Relaxed structures from a DFT study of Cu on Ge's site at the perfect screw dislocation in Ge (Fd-3m)

They can include metastable forms and reference structures, such as a clean host or a free molecule. Learned potentials proposed many of the starting structures, and made any amorphous part.

The defect in the dipole's cell (CuGe575, net moment 1 μB), relaxed in r2SCAN:
576
Lattice="21.2816 -19.7002 2.0054 20.7081 19.7002 -2.014 0 0 16.0607" pbc="T T T"
Ge 30.177 10.253 -1.013
Ge 27.843 9.482 -0.787
Ge 13.867 6.906 -0.654
Ge 13.87 9.365 -0.719
Ge 25.525 6.214 -0.586
Ge 16.188 10.207 -0.584
Ge 23.179 10.281 -0.575
Ge 16.184 12.668 -0.55
Ge 25.489 13.588 -0.614
Ge 18.557 6.139 -0.488
Ge 20.872 6.982 -0.482
Ge 20.859 9.442 -0.528
Ge 23.168 12.744 -0.521
Ge 18.5 13.508 -0.476
Ge 18.591 3.681 -0.338
Ge 18.474 15.967 -0.34
Ge 20.781 16.82 -0.318
Ge 20.714 19.276 -0.06
Ge 16.451 0.382 -0.022
Ge 23.351 0.445 -0.021
Ge 40.807 0.404 -0.001
Ge 14.193 -0.472 0.057
Ge 5.836 0.471 0.086
Ge 30.093 0.569 0.175
Ge 21.089 -2.866 0.287
Ge 25.768 -3.639 0.443
Ge 14.118 -2.936 0.382
Ge 5.712 2.921 0.377
Ge 36.068 3.624 0.386
Ge 33.754 2.752 0.5
Ge 28.076 -2.765 0.607
Ge 8.044 3.674 0.635
Ge 11.829 -6.293 0.747
Ge 11.839 -3.873 0.671
Ge 8.043 6.154 0.741
Ge 30.446 -6.936 0.904
Ge 31.362 6.979 0.863
Ge 31.366 9.438 0.943
Ge 30.453 -9.414 0.972
Ge 10.356 9.428 1.02
Ge 9.475 -6.986 1.079
Ge 10.357 6.958 1.098
Ge 32.769 -6.155 1.236
Ge 29.014 6.29 1.193
Ge 12.693 10.2 1.241
Ge 32.761 -3.676 1.341
Ge 29.006 3.877 1.264
Ge 26.68 10.285 1.275
Ge 26.676 12.755 1.34
Ge 7.064 -2.775 1.438
Ge 12.754 2.801 1.411
Ge 15.052 6.108 1.401
Ge 24.364 7.004 1.448
Ge 17.362 9.403 1.44
Ge 24.354 9.465 1.415
Ge 15.009 13.486 1.445
Ge 26.712 2.985 1.532
Ge 22.046 6.167 1.532
Ge 17.372 6.943 1.493
Ge 19.68 10.243 1.48
Ge 19.668 12.702 1.525
Ge 21.982 13.543 1.512
Ge 4.75 -3.643 1.559
Ge 35.097 -2.934 1.587
Ge 15.073 3.646 1.556
Ge 10.756 -0.567 1.68
Ge 19.768 2.859 1.705
Ge 22.074 3.708 1.678
Ge 21.949 16.002 1.659
Ge 34.967 -0.485 1.868
Ge 17.548 -0.451 2.044
Ge 2.288 0.438 1.986
Ge 12.972 0.372 1.971
Ge 19.849 0.405 1.995
Ge 37.29 0.376 1.978
Ge 26.803 0.586 2.012
Ge 24.518 -0.354 2.061
Ge 6.974 -0.34 2.117
Ge 20.037 -16.84 2.27
Ge 22.343 -15.983 2.297
Ge 22.28 -3.671 2.332
Ge 17.601 -2.907 2.29
Ge 37.25 2.825 2.345
Ge 22.32 -13.523 2.436
Ge 15.293 -3.751 2.391
Ge 24.602 -2.812 2.406
Ge 4.541 3.741 2.391
Ge 17.656 -12.761 2.474
Ge 24.634 -12.68 2.518
Ge 17.652 -10.297 2.53
Ge 19.971 -9.45 2.491
Ge 19.969 -6.987 2.451
Ge 15.304 -6.208 2.528
Ge 22.287 -6.135 2.469
Ge 15.335 -13.607 2.561
Ge 24.634 -10.217 2.556
Ge 26.957 -6.907 2.644
Ge 10.626 -2.893 2.618
Ge 32.525 3.604 2.63
Ge 12.99 -9.491 2.731
Ge 26.949 -9.37 2.702
Ge 12.992 -7.042 2.742
Ge 29.261 -3.565 2.788
Ge 29.967 0.479 2.754
Ge 9.2 3.009 2.768
Ge 32.534 6.082 2.787
Ge 29.275 -6.068 2.851
Ge 30.177 10.262 3.009
Ge 9.103 0.598 3.051
Ge 33.975 -7.046 3.239
Ge 8.3 -6.132 3.159
Ge 30.176 2.894 3.153
Ge 11.548 6.118 3.176
Ge 8.315 -3.657 3.282
Ge 11.552 3.646 3.321
Ge 27.851 7.01 3.267
Ge 13.863 9.401 3.3
Ge 27.847 9.473 3.261
Ge 31.609 -2.876 3.372
Ge 13.872 6.934 3.366
Ge 16.188 10.216 3.432
Ge 23.174 10.272 3.438
Ge 25.484 13.574 3.389
Ge 18.549 6.131 3.524
Ge 25.53 6.191 3.455
Ge 20.865 6.975 3.529
Ge 20.855 9.434 3.485
Ge 16.178 12.675 3.464
Ge 23.166 12.734 3.491
Ge 18.494 13.516 3.54
Ge 36.276 -3.755 3.588
Ge 3.544 -2.839 3.628
Ge 16.267 2.819 3.623
Ge 25.556 3.728 3.576
Ge 38.584 -2.912 3.689
Ge 23.245 2.89 3.706
Ge 18.579 3.671 3.672
Ge 18.467 15.977 3.678
Ge 20.774 16.825 3.702
Cu 27.988 -0.372 3.848
Ge 38.525 -0.453 3.928
Ge 3.377 -0.394 3.983
Ge 21.017 -0.42 4.027
Ge 16.314 0.373 3.998
Ge 23.303 0.434 4.009
Ge 33.923 0.367 3.997
Ge 40.829 0.401 3.984
Ge 20.691 19.28 3.982
Ge 13.993 -0.487 4.106
Ge 5.635 0.459 4.067
Ge 23.518 -16.808 4.276
Ge 18.857 -16.026 4.312
Ge 18.77 -3.73 4.313
Ge 21.077 -2.876 4.297
Ge 31.675 -0.538 4.267
Ge 18.79 -6.189 4.45
Ge 14.114 -2.936 4.395
Ge 5.71 2.923 4.395
Ge 36.056 3.643 4.414
Ge 18.832 -13.564 4.46
Ge 25.805 -13.5 4.527
Ge 21.149 -12.716 4.454
Ge 21.145 -10.252 4.501
Ge 23.465 -9.405 4.548
Ge 16.475 -7.031 4.523
Ge 23.467 -6.938 4.502
Ge 25.832 -3.603 4.474
Ge 14.156 -12.801 4.617
Ge 16.476 -9.493 4.554
Ge 25.79 -6.083 4.612
Ge 11.781 -3.688 4.648
Ge 33.737 2.794 4.552
Ge 28.126 -12.683 4.705
Ge 14.16 -10.341 4.688
Ge 28.127 -10.224 4.723
Ge 11.783 -6.168 4.749
Ge 28.126 -2.626 4.727
Ge 7.989 3.86 4.691
Ge 7.999 6.281 4.772
Ge 30.459 -6.973 4.906
Ge 31.349 6.927 4.864
Ge 31.352 9.399 4.95
Ge 30.454 -9.438 4.976
Ge 10.361 9.433 5.037
Ge 9.468 -6.97 5.107
Ge 10.354 6.971 5.107
Ge 32.815 -6.29 5.234
Ge 29.038 6.101 5.211
Ge 32.825 -3.87 5.306
Ge 29.037 3.604 5.286
Ge 12.692 10.211 5.286
Ge 26.662 10.308 5.288
Ge 7.075 -2.818 5.419
Ge 15.05 6.092 5.414
Ge 24.347 9.466 5.432
Ge 26.659 12.766 5.36
Ge 12.764 2.762 5.458
Ge 26.728 2.783 5.544
Ge 22.036 6.168 5.547
Ge 17.37 6.937 5.508
Ge 24.352 7.003 5.462
Ge 17.362 9.4 5.454
Ge 19.681 10.241 5.493
Ge 19.672 12.703 5.535
Ge 15.011 13.485 5.47
Ge 21.99 13.546 5.524
Ge 4.756 -3.664 5.56
Ge 35.104 -2.942 5.599
Ge 15.081 3.624 5.575
Ge 9.071 0.551 5.695
Ge 19.757 2.858 5.716
Ge 22.063 3.709 5.686
Ge 21.96 16.008 5.669
Ge 26.798 0.266 5.789
Ge 35.158 -0.478 5.909
Ge 17.543 -0.455 6.009
Ge 6.855 -0.389 5.981
Ge 19.827 0.403 5.979
Ge 37.422 0.374 5.994
Ge 24.466 -0.408 6.051
Ge 12.855 0.327 6.135
Ge 2.284 0.436 6.053
Ge 20.041 -16.845 6.279
Ge 22.347 -15.994 6.306
Ge 22.241 -3.703 6.341
Ge 17.59 -2.911 6.295
Ge 37.267 2.818 6.349
Ge 22.323 -13.534 6.449
Ge 15.284 -3.76 6.408
Ge 24.545 -2.857 6.393
Ge 4.537 3.74 6.404
Ge 17.653 -12.757 6.492
Ge 24.638 -12.691 6.532
Ge 17.647 -10.298 6.547
Ge 19.964 -9.457 6.508
Ge 19.955 -7 6.468
Ge 15.299 -6.22 6.535
Ge 22.268 -6.157 6.483
Ge 15.335 -13.598 6.589
Ge 24.631 -10.232 6.57
Ge 9.2 2.876 6.637
Ge 12.974 -9.506 6.715
Ge 26.955 -9.419 6.71
Ge 12.977 -7.043 6.705
Ge 26.953 -6.953 6.652
Ge 29.284 -3.703 6.729
Ge 32.498 3.626 6.689
Ge 10.627 -3.02 6.78
Ge 32.52 6.102 6.815
Ge 29.28 -6.161 6.863
Ge 31.695 -0.623 6.926
Ge 30.172 10.24 7.014
Ge 10.726 -0.611 7.068
Ge 8.279 -6.129 7.184
Ge 31.623 -3.034 7.24
Ge 11.527 6.111 7.186
Ge 27.841 7 7.22
Ge 27.84 9.459 7.238
Ge 33.973 -7.032 7.302
Ge 8.276 -3.658 7.331
Ge 30.184 2.853 7.338
Ge 11.511 3.637 7.305
Ge 13.87 9.362 7.31
Ge 25.536 6.147 7.435
Ge 13.867 6.904 7.376
Ge 16.187 10.206 7.447
Ge 25.488 13.588 7.416
Ge 18.555 6.139 7.542
Ge 20.869 6.982 7.547
Ge 20.857 9.442 7.502
Ge 23.177 10.281 7.454
Ge 16.185 12.667 7.479
Ge 23.167 12.745 7.51
Ge 36.276 -3.757 7.601
Ge 3.566 -2.842 7.632
Ge 16.283 2.827 7.649
Ge 25.555 3.668 7.556
Ge 18.5 13.508 7.554
Ge 38.58 -2.911 7.715
Ge 23.232 2.879 7.709
Ge 18.588 3.681 7.691
Ge 18.475 15.967 7.69
Ge 20.781 16.822 7.712
Ge 33.828 0.316 7.865
Ge 38.523 -0.456 7.99
Ge 3.518 -0.393 8.005
Ge 20.965 -0.427 8.031
Ge 27.811 -0.42 7.998
Ge 16.451 0.38 8.006
Ge 23.255 0.427 7.995
Ge 40.806 0.404 8.024
Ge 20.714 19.278 7.967
Ge 14.193 -0.472 8.086
Ge 5.836 0.471 8.117
Ge 23.511 -16.806 8.302
Ge 18.865 -16.023 8.322
Ge 18.755 -3.729 8.327
Ge 21.06 -2.881 8.308
Ge 30.03 0.531 8.287
Ge 14.117 -2.938 8.412
Ge 5.712 2.921 8.408
Ge 36.066 3.621 8.418
Ge 18.835 -13.566 8.471
Ge 21.149 -12.722 8.465
Ge 21.14 -10.263 8.513
Ge 16.463 -7.032 8.54
Ge 23.45 -6.963 8.514
Ge 18.778 -6.189 8.464
Ge 25.754 -3.666 8.46
Ge 33.751 2.753 8.536
Ge 25.806 -13.501 8.552
Ge 14.143 -12.78 8.637
Ge 16.469 -9.492 8.57
Ge 23.456 -9.422 8.561
Ge 25.769 -6.127 8.616
Ge 28.08 -2.83 8.628
Ge 14.143 -10.311 8.703
Ge 11.837 -3.877 8.7
Ge 8.044 3.671 8.666
Ge 28.12 -12.667 8.772
Ge 28.125 -10.213 8.77
Ge 11.826 -6.299 8.777
Ge 8.043 6.151 8.773
Ge 30.466 -6.986 8.931
Ge 31.35 6.964 8.893
Ge 30.463 -9.449 9.002
Ge 31.358 9.426 8.973
Ge 9.472 -6.996 9.107
Ge 10.359 6.95 9.133
Ge 10.359 9.417 9.059
Ge 28.998 6.264 9.223
Ge 32.78 -6.175 9.265
Ge 28.987 3.842 9.289
Ge 12.696 10.191 9.273
Ge 26.681 10.28 9.297
Ge 32.782 -3.696 9.36
Ge 12.754 2.802 9.443
Ge 15.051 6.108 9.433
Ge 24.357 9.454 9.434
Ge 26.676 12.751 9.366
Ge 7.064 -2.775 9.468
Ge 17.372 6.943 9.524
Ge 24.368 6.985 9.458
Ge 17.361 9.403 9.472
Ge 19.679 10.243 9.511
Ge 15.012 13.482 9.477
Ge 21.98 13.546 9.542
Ge 4.749 -3.642 9.589
Ge 35.11 -2.939 9.616
Ge 26.71 2.899 9.592
Ge 15.073 3.645 9.588
Ge 22.045 6.163 9.559
Ge 19.666 12.702 9.556
Ge 10.758 -0.567 9.712
Ge 19.764 2.855 9.733
Ge 22.071 3.704 9.704
Ge 21.948 16.004 9.689
Ge 34.986 -0.487 9.889
Ge 26.632 0.437 9.938
Ge 24.373 -0.404 10.048
Ge 2.288 0.439 10.014
Ge 12.976 0.372 10.004
Ge 19.831 0.402 10.031
Ge 37.303 0.374 10.003
Ge 17.535 -0.454 10.08
Ge 6.973 -0.34 10.148
Ge 20.035 -16.841 10.298
Ge 22.341 -15.985 10.326
Ge 17.595 -2.911 10.322
Ge 15.288 -3.755 10.422
Ge 22.238 -3.7 10.351
Ge 24.544 -2.85 10.4
Ge 37.254 2.823 10.374
Ge 4.541 3.742 10.421
Ge 22.317 -13.526 10.466
Ge 17.652 -12.767 10.504
Ge 24.632 -12.685 10.548
Ge 19.963 -9.461 10.521
Ge 19.954 -7.001 10.479
Ge 22.268 -6.157 10.494
Ge 15.332 -13.61 10.592
Ge 17.645 -10.304 10.56
Ge 24.631 -10.224 10.585
Ge 15.3 -6.213 10.559
Ge 10.628 -2.895 10.648
Ge 26.948 -9.38 10.731
Ge 26.955 -6.923 10.67
Ge 32.546 3.637 10.671
Ge 12.984 -9.499 10.762
Ge 12.987 -7.048 10.772
Ge 29.309 -3.659 10.757
Ge 9.2 3.008 10.8
Ge 32.545 6.107 10.821
Ge 29.294 -6.13 10.869
Ge 30.093 0.583 10.932
Ge 30.177 10.265 11.038
Ge 9.104 0.597 11.083
Ge 8.301 -6.135 11.186
Ge 30.196 2.994 11.212
Ge 11.547 6.118 11.213
Ge 33.981 -7.055 11.271
Ge 8.316 -3.658 11.311
Ge 27.847 7.019 11.292
Ge 13.863 9.4 11.335
Ge 27.846 9.479 11.287
Ge 31.627 -2.907 11.386
Ge 11.551 3.645 11.355
Ge 13.872 6.933 11.4
Ge 25.486 13.574 11.416
Ge 25.527 6.196 11.473
Ge 20.856 9.433 11.513
Ge 16.188 10.215 11.465
Ge 23.176 10.271 11.458
Ge 16.178 12.675 11.498
Ge 23.167 12.733 11.515
Ge 36.282 -3.759 11.619
Ge 25.544 3.737 11.593
Ge 18.55 6.13 11.554
Ge 20.867 6.973 11.559
Ge 18.494 13.516 11.573
Ge 38.588 -2.913 11.721
Ge 3.544 -2.838 11.658
Ge 16.268 2.818 11.655
Ge 23.24 2.891 11.735
Ge 18.581 3.669 11.703
Ge 18.467 15.977 11.712
Ge 20.774 16.825 11.734
Ge 27.972 -0.345 11.895
Ge 38.536 -0.454 11.956
Ge 3.376 -0.393 12.013
Ge 16.317 0.373 12.038
Ge 23.286 0.438 12.04
Ge 33.975 0.372 12.02
Ge 40.836 0.402 12.014
Ge 20.691 19.28 12.015
Ge 13.995 -0.487 12.142
Ge 21.006 -0.421 12.065
Ge 5.634 0.46 12.098
Ge 23.518 -16.807 12.306
Ge 18.859 -16.028 12.342
Ge 18.768 -3.729 12.346
Ge 21.075 -2.876 12.328
Ge 31.764 -0.578 12.289
Ge 14.117 -2.936 12.428
Ge 5.71 2.924 12.425
Ge 36.068 3.646 12.446
Ge 18.832 -13.566 12.49
Ge 21.148 -12.719 12.485
Ge 21.141 -10.257 12.531
Ge 23.455 -6.951 12.528
Ge 18.791 -6.188 12.481
Ge 25.747 -3.636 12.476
Ge 25.805 -13.501 12.558
Ge 14.165 -12.788 12.648
Ge 16.479 -9.488 12.584
Ge 23.459 -9.414 12.577
Ge 16.477 -7.028 12.554
Ge 25.774 -6.105 12.631
Ge 28.064 -2.773 12.603
Ge 33.751 2.801 12.583
Ge 28.125 -12.684 12.736
Ge 14.164 -10.332 12.72
Ge 11.782 -3.687 12.679
Ge 7.989 3.861 12.722
Ge 28.126 -10.226 12.755
Ge 11.784 -6.167 12.779
Ge 7.999 6.282 12.803
Ge 30.462 -6.979 12.947
Ge 31.36 6.953 12.898
Ge 30.454 -9.441 13.012
Ge 31.36 9.42 12.982
Ge 9.468 -6.968 13.136
Ge 10.351 6.977 13.143
Ge 10.357 9.442 13.075
Ge 29.043 6.158 13.248
Ge 32.82 -6.299 13.265
Ge 32.829 -3.879 13.34
Ge 29.045 3.683 13.335
Ge 12.69 10.214 13.32
Ge 26.663 10.314 13.316
Ge 7.075 -2.818 13.448
Ge 15.051 6.092 13.445
Ge 26.659 12.77 13.389
Ge 12.765 2.762 13.489
Ge 17.372 6.936 13.539
Ge 24.35 7.02 13.482
Ge 17.364 9.399 13.485
Ge 24.345 9.476 13.454
Ge 19.684 10.24 13.523
Ge 15.01 13.487 13.503
Ge 4.756 -3.664 13.588
Ge 35.108 -2.94 13.627
Ge 26.715 2.924 13.605
Ge 15.082 3.624 13.607
Ge 22.04 6.171 13.577
Ge 19.673 12.702 13.566
Ge 21.992 13.543 13.553
Ge 9.069 0.552 13.726
Ge 19.761 2.859 13.748
Ge 22.066 3.712 13.72
Ge 21.961 16.006 13.699
Ge 35.189 -0.476 13.938
Ge 26.832 0.48 13.921
Ge 6.854 -0.389 14.011
Ge 24.52 -0.381 14.05
Ge 19.846 0.406 14.028
Ge 37.445 0.376 14.025
Ge 17.556 -0.453 14.051
Ge 2.284 0.436 14.085
Ge 12.854 0.327 14.169
Ge 20.044 -16.844 14.31
Ge 22.35 -15.992 14.337
Ge 17.599 -2.908 14.331
Ge 15.291 -3.755 14.442
Ge 22.258 -3.682 14.372
Ge 24.57 -2.828 14.432
Ge 37.277 2.82 14.38
Ge 4.538 3.743 14.435
Ge 22.325 -13.531 14.48
Ge 17.659 -12.752 14.523
Ge 19.97 -9.449 14.539
Ge 19.965 -6.989 14.499
Ge 22.281 -6.142 14.513
Ge 15.341 -13.593 14.619
Ge 24.639 -12.687 14.563
Ge 17.653 -10.292 14.577
Ge 24.632 -10.227 14.6
Ge 15.305 -6.214 14.566
Ge 12.982 -9.494 14.746
Ge 26.956 -9.408 14.739
Ge 12.983 -7.033 14.736
Ge 26.95 -6.941 14.68
Ge 9.2 2.876 14.667
Ge 32.513 3.646 14.713
Ge 29.261 -3.638 14.75
Ge 10.628 -3.019 14.811
Ge 32.532 6.119 14.845
Ge 29.269 -6.114 14.877
Ge 31.733 -0.616 14.907
Ge 10.725 -0.61 15.099
Ge 8.28 -6.126 15.214
Ge 11.528 6.112 15.215
Ge 33.969 -7.028 15.34
Ge 31.621 -3.017 15.258
Ge 11.511 3.637 15.336
Ge 27.843 7.033 15.262
Ge 8.277 -3.657 15.361
Ge 30.199 2.901 15.358
Ge 36.271 -3.755 15.635
Ge 25.535 3.767 15.594
Ge 38.577 -2.91 15.748
Ge 3.566 -2.843 15.662
Ge 16.286 2.827 15.68
Ge 23.243 2.896 15.745
Ge 33.847 0.319 15.882
Ge 38.524 -0.456 16.029
Ge 3.517 -0.393 16.035
Ge 21.03 -0.412 16.074
Ge 27.852 -0.334 16.072
Ge 23.512 -16.804 16.333
Ge 18.871 -16.02 16.353
Ge 18.776 -3.716 16.361
Ge 18.84 -13.561 16.502
Ge 21.154 -12.715 16.496
Ge 21.146 -10.255 16.545
Ge 23.46 -6.948 16.546
Ge 18.792 -6.177 16.496
Ge 25.808 -13.497 16.583
Ge 16.478 -9.482 16.601
Ge 23.462 -9.41 16.592
Ge 16.474 -7.022 16.571
Ge 25.778 -6.105 16.647
Ge 14.154 -12.768 16.666
Ge 14.152 -10.3 16.733
Ge 28.12 -12.659 16.803
Ge 28.123 -10.202 16.8
